{"compound": "OsAl", "space_group": "Pm-3m", "system": "dissolved Ga, rich limits set by the pure elements or spontaneous vacancies, ignoring other compounds", "method": "RPBE on r²SCAN geometries", "remark": "the same calculation in r2SCAN missed its lab check; this route is in doubt", "equilibrium activation energy Q for diffusion via Os vacancies in the Os-rich limit, measured from its lowest-energy site [eV]": 4.11, "equilibrium activation energy Q for diffusion via Al vacancies in the Os-rich limit, measured from its lowest-energy site [eV]": 5.46, "equilibrium activation energy Q for diffusion via Os vacancies in the Al-rich limit, measured from its lowest-energy site [eV]": 3.18, "equilibrium activation energy Q for diffusion via Al vacancies in the Al-rich limit, measured from its lowest-energy site [eV]": 7.42}